formula & symmetry & theory & E$_f$ [eV per atom] & measured \\
\hline
AgAuF$_6$ & Ia$\bar{3}$, #206 & r2SCAN+rVV10 & -1.21 & - \\
Ag$_2$GeS$_3$ & Cmc2$_1$, #36 & r2SCANh & -0.33 & formation enthalpy = -198 kJ/mol (298 K, EMF) \\
CaHf2O3F4 & R-3m & HSE06 & -3.67 & - \\
As$_8$Cr$_3$Mn$_5$ & C2/m, #12 & r2SCAN & -0.44 & - \\
Ba2Cu2ThO6 & I4/mmm & r2SCAN & -2.43 & - \\
ScPdZn & Cmcm & r2SCAN & -0.74 & - \\
Au$_2$InMg & Fm$\bar{3}$m, #225 & r2SCAN & -0.41 & - \\
Al$_4$Rh$_4$ScSi$_4$ & I4/mmm, #139 & PBE & -0.63 & - \\